Calculations on Sc₃B₂N₅ (space group #119) with r²SCAN (remark: doubtful) yield a hole mass (harmonic mean over directions) of 1.512 m_e.
With r²SCAN, we obtain for SnHgZn2S4 (space group I-42m) a hole mass (harmonic mean over directions) of 1.410 m_e.
With MS-PBEl, we obtain for MoLi₆O₆ (space group #148) a hole mass (harmonic mean over directions) of 2.448 m_e.
Calculations on GeSi₅ (space group #164) (+2% strain along [0001], no Poisson relaxation) with GGA-PBEsol (remark: doubtful: the gap is so narrow that the bands may be inverted) yield a hole mass (harmonic mean over directions) of 0.183 m_e.
Calculations on SnGeSi₄N₈ (space group #6) (+1% [100] uniaxial strain) with optB88-vdW yield a hole mass (harmonic mean over directions) of 1.257 m_e.
With BEEF-vdW, we obtain for KGaSiS4 (space group I-4) a hole mass (harmonic mean over directions) of 1.952 m_e.
Calculations on InAlSb2 (space group R3m) (-1% biaxial strain in the (0001) plane) with GGA-PBEsol yield a hole mass (harmonic mean over directions) of 0.080 m_e, an energy relative to the unstrained cell of 2.046 meV/atom and a mean in-plane stress, positive in tension of -1.038 GPa.
Calculations on Cu₂PdK₂Cl₈ (space group #12) with HSE (remark: doubtful) yield a hole mass (harmonic mean over directions) of 1.707 m_e.
With MGGAC, we obtain for CdAg2C2O6 (space group P-3) (remark: doubtful) a hole mass (harmonic mean over directions) of 2.005 m_e.
With r²SCAN, we obtain for CaBa₂F₆ (space group #139) (remark: doubtful) a hole mass (harmonic mean over directions) of 6.823 m_e.
With r2SCAN-L, we obtain for Al₃Ga₄PAs₆ (space group #160) a hole mass (harmonic mean over directions) of 0.199 m_e.
Calculations on Zn₂Mg₂SSe₃ (space group #160) with GGA-PBEsol yield a hole mass (harmonic mean over directions) of 0.390 m_e.
With LAK, we obtain for AuCa₂O₂I (space group #166) a hole mass (harmonic mean over directions) of 0.606 m_e.
Calculations on Ba2SrHgO4 (space group P2/m) with r²SCAN (remark: doubtful) yield a hole mass (harmonic mean over directions) of 0.932 m_e.
Calculations on B₇NP₆ (space group #119) (biaxial ε_∥ = -1.5%, (001) plane) with mBJ yield a hole mass (harmonic mean over directions) of 0.353 m_e.
With r²SCAN, we obtain for K2Li4Ac2BiSb3 (space group Cm) a hole mass (harmonic mean over directions) of 0.292 m_e.
With SCAN, we obtain for wolframite-type ScTaO4 (space group P2/c) (+1.2% uniaxial strain along [010]) (remark: doubtful) a hole mass (harmonic mean over directions) of 3.950 m_e.
Calculations on alpha-CF₄ (space group #15) (pressure: 1 GPa) with rVV10 (remark: doubtful) yield a hole mass (harmonic mean over directions) of 6.711 m_e.
Calculations on sanmartinite (WZnO₄) (pressure: 20 GPa) with GGA-PBEsol (remark: doubtful) yield a hole mass (harmonic mean over directions) of 2.053 m_e.
Calculations on LiNaB₂C₂ (space group #187) (+2% [0001] uniaxial strain) with MS2 yield a hole mass (harmonic mean over directions) of 0.620 m_e.
With GGA-PBEsol, we obtain for GaAl3P3As (space group Pm) a hole mass (harmonic mean over directions) of 0.280 m_e.
Calculations on C₈H₁₀P₂ (space group #14) (pressure: 2 GPa) with HSE06+D3(BJ) (remark: doubtful) yield a hole mass (harmonic mean over directions) of 2.483 m_e.
Calculations on K2NiF4-type Ca₂SiO₄ (space group #139) (pressure: 8 GPa) with GGA-PBEsol yield a hole mass (harmonic mean over directions) of 1.041 m_e.
With r2SCAN+SOC, we obtain for cubic perovskite TaRbO₃ (remark: doubtful) a hole mass (harmonic mean over directions) of 1.451 m_e.
Calculations on MgCdHg2Te4 (space group I-42m) with r²SCAN yield a hole mass (harmonic mean over directions) of 0.161 m_e, a shear modulus (Hill average) of 13.78 GPa, a Young's modulus (Hill average) of 37.04 GPa, an elastic constant C11 of 50.60 GPa and an elastic constant C12 of 34.37 GPa.
Calculations on Al₃Ga₃InAs₇ (space group #160) (biaxial ε_∥ = -0.75%, (0001) plane) with r²SCAN yield a hole mass (harmonic mean over directions) of 0.250 m_e, an energy relative to the unstrained cell of 1.351 meV/atom and a mean in-plane stress, positive in tension of -1.239 GPa.
With TASK, we obtain for Ca₂Ba₂Sb₂Se (space group #139) a hole mass (harmonic mean over directions) of 0.630 m_e.
With HSE06+D3, we obtain for CSe (space group #62) (pressure: 1 GPa) a hole mass (harmonic mean over directions) of 2.267 m_e.
With r²SCAN, we obtain for Tl2SeCl4Br2 (space group I4/mmm) a hole mass (harmonic mean over directions) of 3.926 m_e.
Calculations on AlLaF₆ (space group #225) (+1% [110] uniaxial strain) with AM05 (remark: doubtful) yield a hole mass (harmonic mean over directions) of 5.491 m_e.
Calculations on C₂H₆O₆ (space group #14) with rVV10 (remark: doubtful) yield a hole mass (harmonic mean over directions) of 1.780 m_e.
With r²SCAN, we obtain for C₄H₁₀Cl₂N₁₀Zn (space group #15) (pressure: 12 GPa) (remark: doubtful) a hole mass (harmonic mean over directions) of 3.022 m_e.